Compound, Space group, Case, Functional, Remark, Specific surface energy [J m⁻²], observed
Fe₂Pt₃Al(001) slab, C2/m, -, r2SCAN, -, 2.07, -
ThRu2P2, P3221, (10-11) surface, r2SCAN, may be polar, 1.57, -
spinel Y₂CdS₄(310) slab, Fd3̄m, -, r2SCAN, -, 0.74, -
LaYO2F2, R3m, (0001) surface, r2SCAN, -, 0.49, -
ZrCuSn(112̄4) slab, P6₃/mmc, -, r2SCAN, -, 1.41, -
Bi₃Ga₅O₁₂(211) slab, Ia3̄d, -, r2SCAN, -, 1.12, -
NiRuSbTe₃(010) slab, P2₁, -, r2SCAN, -, 0.58, -
Hf₂V₃Re(101̄3) slab, P6₃/mmc, -, r2SCAN, -, 2.72, -
Hf₅Sb₄(112̄2) slab, P6₃/mcm, -, r2SCAN, -, 0.86, -
Y₂Ru₃Ir(202̄5) slab, R3̄m, -, r2SCAN, -, 2.15, -
ThTc, Cmcm, (010) surface, r2SCAN, -, 0.86, -
Li3Sr2Bi, R-3m, (11-26) surface, r2SCAN+rVV10, -, 0.49, -
SiC(0001) slab, R3m, -, r2SCAN, may be polar, 4.23, "SiC (hexagonal, P63mc): mean surface energy = 3 J/m²"
SrNd2Ga2O7, Cmcm, (311) surface, r2SCAN, -, 1.32, -
AgBi2O2(PO4), Pna21, (201) surface, r2SCAN+rVV10, -, 0.70, -
Ge₃B₇As₃N₇(0001) slab, P3̄, -, r2SCAN, -, 0.04, -
ZnTiN2, Pna21, (320) surface, r2SCAN, may be polar, 1.85, -
SC16 GaAs, Pa-3, (111) surface, r2SCAN, -, 0.65, "GaAs (zinc-blende, F-43m): surface energy = 0.86 J/m² ((110) face)"
NiIr₂O₆(101̄0) slab, P321, -, r2SCAN, -, 1.63, -
ScTiN(311) slab, F4̄3m, -, r2SCAN, -, 1.95, -
AgBi₂Te₄(0001) slab, R3̄m, -, r2SCAN+rVV10, -, 0.19, -
ZnTaSbO₆(110) slab, P4₂nm, -, r2SCAN, -, 1.08, -
RuSbS(010) slab, P2₁/c, -, r2SCAN, -, 1.11, -
Ti₃Ru₆AlSi₂(010) slab, Fddd, -, r2SCAN, -, 2.63, -
Cu₂Al₂Te₃S(001) slab, C2, -, r2SCAN+rVV10, -, 0.57, -
Cs₄KVWO₄F₈(110) slab, Pmm2, -, r2SCAN, -, 0.22, -
LiMg₂CdAlS₅(010) slab, Cc, -, r2SCAN+rVV10, -, 0.65, -
CsSnCl₃(121) slab, Pnma, -, r2SCAN+rVV10, -, 0.17, -
KAg3GaTa3O12, P21/m, (11-1) surface, r2SCAN, -, 1.02, -
Ti₂RuCu(211) slab, P4/mmm, -, r2SCAN, -, 2.31, -
Zr₆RuO(102) slab, P1̄, -, r2SCAN, -, 1.80, -
LiInSiO₄(121) slab, Pnma, -, r2SCAN, -, 1.27, -